Within r2SCAN+rVV10, the ZrN(100) surface carrying 1.2 adsorbed fluorine atoms per nm², with no adsorbates beforehand (A = 0.84 nm² per surface cell) is found to have a back bonds broken per computational cell of 0.

GaN(0001), with three F for every four top Ga atoms, after adsorbing 5.7 HF per nm² (1.05 nm² cell) was studied in r2SCAN+rVV10 (remark: a rebuilt layer, which a real surface needn't reach; the polar slab has an unscreened field), where its back bonds broken per computational cell equals 7.

Within r2SCAN+rVV10, the GaAs(110) surface carrying 1.5 adsorbed fluorine atoms per nm², with no adsorbates beforehand (A = 1.35 nm² per surface cell) (remark: a rebuilt layer, which a real surface needn't reach) is found to have a back bonds broken per computational cell of 4.

Within r2SCAN+rVV10, SrO-terminated tetragonal SrTiO₃(001), initially bare, with 9.9 O per nm² each replaced by 2 F (A = 1.21 nm² per surface cell) (remark: a rebuilt layer, which a real surface needn't reach) is found to have a back bonds broken per computational cell of 24.

Within r2SCAN+rVV10, the fluorinated rutile GeO₂(110) surface (5.6 terminal and 5.6 bridging F per nm²) after adsorption of 3.7 HF per nm² (A = 1.07 nm² per surface cell) (remark: a rebuilt layer, which a real surface needn't reach; sensitive to the slab's thickness) is found to have a back bonds broken per computational cell of 10.

initially bare Nb(110), after adsorbing 4.3 S per nm² (0.92 nm² cell) was studied in r2SCAN+rVV10, where its back bonds broken per computational cell equals 0.

H-covered Rh(100) at a coverage of 10.5 H atoms/nm², starting from the clean surface (A = 1.15 nm² per surface cell) was studied in r2SCAN+rVV10 (remark: its electronic state is in doubt; r2SCAN+rVV10's magnetism here may be an artefact), where its back bonds broken per computational cell equals 0.

initially bare Ag(111), after adsorbing 1.2 S per nm² (0.86 nm² cell) was studied in r2SCAN+rVV10, where its back bonds broken per computational cell equals 0.

AlN(10-10), with one NH2 on each top Al and one H on each top N, after replacing 4.3 NH2 per nm² by Br (0.93 nm² cell) was studied in r2SCAN+rVV10, where its back bonds broken per computational cell equals 0.

Within r2SCAN+rVV10, initially bare Ge(100), with buckled dimers (p(2×2)), after adsorbing 12.5 S per nm² (1.28 nm² cell) (remark: a rebuilt layer, which a real surface needn't reach) is found to have a back bonds broken per computational cell of 14.

Within r2SCAN+rVV10, the clean (2×2) adatom-reconstructed Si(111) surface, with rest atoms, after uptake of 10.4 Cl atoms/nm² (A = 1.53 nm² per surface cell) (remark: a rebuilt layer, which a real surface needn't reach) is found to have a back bonds broken per computational cell of 10.